First-principles data

RuPtCu2Al8 (space group C2), -0.5% biaxial strain in the (001) plane by GGA-PBE => first-shell Cu bond distance (max.) 2.618 angstrom, strain perpendicular to the (001) plane 0.651 %